{"compound": "La2InGa", "space_group": "P4/mmm", "method": "PBEsol", "volume [A^3/atom]": 27.5}
{"compound": "C1 Ge2 Si4 Sn1", "space_group": "Pm, No. 6", "system": "+1% (001) biaxial strain", "method": "r2SCAN", "volume [A^3/atom]": 19.8}
{"compound": "Al4 Cd1 O8 Zn1", "space_group": "R3m, No. 160", "method": "r2SCAN", "volume [A^3/atom]": 10.1}
{"compound": "ScNi2Si2", "space_group": "Fmmm", "method": "PET-OMAD-S (machine-learned potential)", "volume [A^3/atom]": 13.6}
{"compound": "Ag1 Rh2 Y3", "space_group": "P4/mmm, No. 123", "method": "r2SCAN+rVV10", "D(E) averaged from about 0.2 eV below to about 0.2 eV above EF [states/eV per atom]": 0.578}
{"compound": "Cu1 H6 Ir1 K2", "space_group": "P-3m1, No. 164", "method": "MACE-MPA-0 (machine-learned potential)", "volume [A^3/atom]": 14.1}
{"compound": "C1 N1 Na1 O1", "space_group": "R3m, No. 160", "system": "pressurized to 7.5 GPa", "method": "r2SCAN", "hole eff. mass (directional harmonic avg.) [mₑ]": 1.880}
{"compound": "Ag2 Cd1 Sc1", "space_group": "P4mm, No. 99", "method": "r2SCAN", "formation energy per atom [eV atom⁻¹]": -0.18}
{"compound": "In2 Rh1 Zn1", "space_group": "P4/mmm, No. 123", "method": "PBEsol", "lowest q = 0 optical phonon frequency ν_opt (minus sign if imaginary) [cm^-1]": -67.82}
{"compound": "Ge1 Ir1 V6", "space_group": "Pm-3, No. 200", "method": "HSE06", "lowest q = 0 optical phonon frequency ν_opt (minus sign if imaginary) [cm^-1]": 149.0}
{"compound": "HfNi4Ga", "space_group": "Cmmm", "method": "PBEsol", "remark": "without LO-TO splitting", "highest phonon wavenumber at q = 0 (without LO–TO splitting) [cm^-1]": 387}
{"compound": "Ga2ZnGeO6", "space_group": "R3", "method": "SevenNet-0 (machine-learned potential)", "volume [A^3/atom]": 10.2}